Computed values

When Al2AuNb (space group P4/mmm) is calculated with DFT-r2SCAN, the ab-plane ρ × λ is 17.10 10⁻¹⁶ Ω m² and the c-axis resistivity scaling figure of merit (ρ_0λ) is 12.87 10⁻¹⁶ Ω m². We ran DFT-PBEsol on Ag2CuIn (space group P4/mmm) and found that its ab-plane ρ × λ is 8.383 10⁻¹⁶ Ω m², its c-axis resistivity scaling figure of merit (ρ_0λ) is 9.361 10⁻¹⁶ Ω m² and its isotropic Poisson ratio (VRH) is 0.391. When NiAs-type titanium monosulfide is calculated with DFT-PBEsol, the ab-plane ρ × λ is 14.95 10⁻¹⁶ Ω m² and the c-axis resistivity scaling figure of merit (ρ_0λ) is 14.52 10⁻¹⁶ Ω m². We ran DFT-PBEsol on InGe2Te3 (space group P-3m1) and found that its ab-plane ρ × λ is 21.69 10⁻¹⁶ Ω m², its c-axis resistivity scaling figure of merit (ρ_0λ) is 17.88 10⁻¹⁶ Ω m², its isotropic Poisson ratio (VRH) is 0.287, its longitudinal wave speed c_L in a polycrystal is 3.659 km s⁻¹, its polycrystalline transverse sound velocity is 2.000 km s⁻¹ and its θ_D^el is 222.0 K. When GaZnIr2 (space group P4/mmm) is calculated with DFT-r2SCAN, the ab-plane ρ × λ is 10.95 10⁻¹⁶ Ω m² and the c-axis resistivity scaling figure of merit (ρ_0λ) is 11.62 10⁻¹⁶ Ω m². We ran DFT-PBEsol on Pt3Au2 (space group P-3m1) and found that its ab-plane ρ × λ is 5.665 10⁻¹⁶ Ω m², its c-axis resistivity scaling figure of merit (ρ_0λ) is 8.046 10⁻¹⁶ Ω m², its isotropic Poisson ratio (VRH) is 0.401, its longitudinal wave speed c_L in a polycrystal is 3.852 km s⁻¹, its polycrystalline transverse sound velocity is 1.569 km s⁻¹ and its θ_D^el is 210.8 K. When Cu3Si (space group P4/mmm) is calculated with DFT-r2SCAN, the ab-plane ρ × λ is 8.510 10⁻¹⁶ Ω m² and the c-axis resistivity scaling figure of merit (ρ_0λ) is 11.94 10⁻¹⁶ Ω m². When GaPdNb (space group P-6m2) is calculated with DFT-r2SCAN, the ab-plane ρ × λ is 25.42 10⁻¹⁶ Ω m² and the c-axis resistivity scaling figure of merit (ρ_0λ) is 11.79 10⁻¹⁶ Ω m². We ran DFT-r2SCAN on Zn2AgRu (space group P4/mmm) and found that its ab-plane ρ × λ is 11.76 10⁻¹⁶ Ω m² and its c-axis resistivity scaling figure of merit (ρ_0λ) is 21.03 10⁻¹⁶ Ω m². We ran BEEF-vdW on L11 PtCu (space group R-3m) and found that its ab-plane ρ × λ is 6.953 10⁻¹⁶ Ω m² and its c-axis resistivity scaling figure of merit (ρ_0λ) is 15.51 10⁻¹⁶ Ω m². When Ga3NiSr (space group I4mm) is calculated with DFT-PBEsol, the ab-plane ρ × λ is 10.30 10⁻¹⁶ Ω m², the c-axis resistivity scaling figure of merit (ρ_0λ) is 13.53 10⁻¹⁶ Ω m², the isotropic Poisson ratio (VRH) is 0.288, the longitudinal wave speed c_L in a polycrystal is 4.380 km s⁻¹, the polycrystalline transverse sound velocity is 2.390 km s⁻¹ and the θ_D^el is 298.8 K. When InTaHf2 (space group P4/mmm) is calculated with DFT-r2SCAN, the ab-plane ρ × λ is 10.11 10⁻¹⁶ Ω m² and the c-axis resistivity scaling figure of merit (ρ_0λ) is 20.67 10⁻¹⁶ Ω m². When CuRhTi (space group I4mm) is calculated with DFT (LDA), the ab-plane ρ × λ is 18.68 10⁻¹⁶ Ω m² and the c-axis resistivity scaling figure of merit (ρ_0λ) is 23.63 10⁻¹⁶ Ω m². We ran DFT-PBEsol on Al2LaPtGa (space group I4mm) and found that its ab-plane ρ × λ is 13.42 10⁻¹⁶ Ω m², its c-axis resistivity scaling figure of merit (ρ_0λ) is 21.31 10⁻¹⁶ Ω m², its isotropic Poisson ratio (VRH) is 0.289, its longitudinal wave speed c_L in a polycrystal is 4.641 km s⁻¹, its polycrystalline transverse sound velocity is 2.528 km s⁻¹ and its θ_D^el is 310.9 K. We ran DFT-PBEsol on ZnRhSr2 (space group R3m) and found that its ab-plane ρ × λ is 15.80 10⁻¹⁶ Ω m², its c-axis resistivity scaling figure of merit (ρ_0λ) is 18.14 10⁻¹⁶ Ω m², its isotropic Poisson ratio (VRH) is 0.326, its longitudinal wave speed c_L in a polycrystal is 2.954 km s⁻¹, its polycrystalline transverse sound velocity is 1.501 km s⁻¹ and its θ_D^el is 158.9 K. When NiPt2Ba (space group R-3m) (constrained to the BaIr2Ni lattice) is calculated with DFT-r2SCAN, the ab-plane ρ × λ is 7.351 10⁻¹⁶ Ω m² and the c-axis resistivity scaling figure of merit (ρ_0λ) is 89.38 10⁻¹⁶ Ω m². When Cu2AgPt (space group I4/mmm) is calculated with DFT-r2SCAN, the ab-plane ρ × λ is 12.31 10⁻¹⁶ Ω m² and the c-axis resistivity scaling figure of merit (ρ_0λ) is 8.856 10⁻¹⁶ Ω m². We ran DFT-PBEsol on La2CaSbN (space group P4/mmm) and found that its ab-plane ρ × λ is 14.50 10⁻¹⁶ Ω m², its c-axis resistivity scaling figure of merit (ρ_0λ) is 13.73 10⁻¹⁶ Ω m², its isotropic Poisson ratio (VRH) is 0.257, its longitudinal wave speed c_L in a polycrystal is 4.624 km s⁻¹, its polycrystalline transverse sound velocity is 2.644 km s⁻¹ and its θ_D^el is 302.0 K. When HfTi2 (space group P6/mmm) is calculated with DFT (LDA), the ab-plane ρ × λ is 11.12 10⁻¹⁶ Ω m² and the c-axis resistivity scaling figure of merit (ρ_0λ) is 16.09 10⁻¹⁶ Ω m². We ran SOGGA on hcp Cd (space group P63/mmc) (at 6 GPa) (remark: doubtful: the k-mesh, or the interpolation on it, may be too coarse) and found that its ab-plane ρ × λ is 12.69 10⁻¹⁶ Ω m² and its c-axis resistivity scaling figure of merit (ρ_0λ) is 7.435 10⁻¹⁶ Ω m². We ran DFT-r2SCAN on Zn2RhTa (space group P4mm) and found that its ab-plane ρ × λ is 26.90 10⁻¹⁶ Ω m² and its c-axis resistivity scaling figure of merit (ρ_0λ) is 43.09 10⁻¹⁶ Ω m². We ran DFT-r2SCAN on Zn2PdZr3 (space group P4/mmm) and found that its ab-plane ρ × λ is 14.96 10⁻¹⁶ Ω m², its c-axis resistivity scaling figure of merit (ρ_0λ) is 12.23 10⁻¹⁶ Ω m² and its isotropic Poisson ratio (VRH) is 0.392. When AlAu3 (space group P-6m2) is calculated with DFT-PBEsol, the ab-plane ρ × λ is 15.54 10⁻¹⁶ Ω m² and the c-axis resistivity scaling figure of merit (ρ_0λ) is 15.68 10⁻¹⁶ Ω m². When Pt2Ir (space group P-3m1) is calculated with DFT-PBEsol, the ab-plane ρ × λ is 4.320 10⁻¹⁶ Ω m² and the c-axis resistivity scaling figure of merit (ρ_0λ) is 4.316 10⁻¹⁶ Ω m². We ran vdW-DF2 on Nb (space group Im-3m) (+1.5% uniaxial strain along [001]) and found that its ab-plane ρ × λ is 4.096 10⁻¹⁶ Ω m², its c-axis resistivity scaling figure of merit (ρ_0λ) is 4.174 10⁻¹⁶ Ω m², its energy relative to the unstrained structure is 1.700 meV atom⁻¹ and its uniaxial stress (tension positive) is 1.867 GPa. We ran DFT-PBEsol on PdPt2LaSi2 (space group P-3m1) and found that its ab-plane ρ × λ is 11.77 10⁻¹⁶ Ω m², its c-axis resistivity scaling figure of merit (ρ_0λ) is 82.35 10⁻¹⁶ Ω m², its isotropic Poisson ratio (VRH) is 0.347, its longitudinal wave speed c_L in a polycrystal is 4.496 km s⁻¹, its polycrystalline transverse sound velocity is 2.178 km s⁻¹ and its θ_D^el is 279.8 K. When CdPd2Ti (space group P4/mmm) is calculated with DFT-r2SCAN, the ab-plane ρ × λ is 10.62 10⁻¹⁶ Ω m² and the c-axis resistivity scaling figure of merit (ρ_0λ) is 9.221 10⁻¹⁶ Ω m². When MgRhCu2 (space group P4/mmm) is calculated with DFT-r2SCAN, the ab-plane ρ × λ is 9.324 10⁻¹⁶ Ω m² and the c-axis resistivity scaling figure of merit (ρ_0λ) is 9.360 10⁻¹⁶ Ω m². We ran DFT-r2SCAN on IrTiGeSi (space group P4mm) and found that its ab-plane ρ × λ is 12.40 10⁻¹⁶ Ω m² and its c-axis resistivity scaling figure of merit (ρ_0λ) is 12.04 10⁻¹⁶ Ω m². When Sr2NiZnN (space group P4/mmm) is calculated with DFT-PBEsol, the ab-plane ρ × λ is 21.98 10⁻¹⁶ Ω m², the c-axis resistivity scaling figure of merit (ρ_0λ) is 6.408 10⁻¹⁶ Ω m², the isotropic Poisson ratio (VRH) is 0.276, the longitudinal wave speed c_L in a polycrystal is 4.594 km s⁻¹, the polycrystalline transverse sound velocity is 2.556 km s⁻¹ and the θ_D^el is 310.0 K. We ran DFT-r2SCAN on AlCa2Ba (space group P4/mmm) and found that its ab-plane ρ × λ is 15.69 10⁻¹⁶ Ω m² and its c-axis resistivity scaling figure of merit (ρ_0λ) is 15.69 10⁻¹⁶ Ω m². When Ru2Ni (space group P-3m1) (constrained to the NiCu2 lattice) is calculated with DFT-PBEsol, the ab-plane ρ × λ is 3.546 10⁻¹⁶ Ω m² and the c-axis resistivity scaling figure of merit (ρ_0λ) is 4.524 10⁻¹⁶ Ω m².